{"formula": "AlInN₂", "sg": "P6̄m2", "xc": "r2SCAN0", "calculated E_g^dir [eV]": 3.185, "lab value": "Al0.5In0.5N (alloy, wurtzite, P63mc): optical gap = 2.56 eV (film, sputtered on sapphire, degenerate n-type 10^20-10^21 cm-3, Burstein-Moss shifted)"}
{"formula": "monoclinic AlGaO₃", "sg": "C2/m", "case": "+2.25% shear strain between [001] and [010]", "xc": "PET-OMAD-S+D3(BJ) (machine-learned potential)", "strain-induced change in total energy [meV atom⁻¹]": 0.940, "σ_shear [GPa]": 1.377}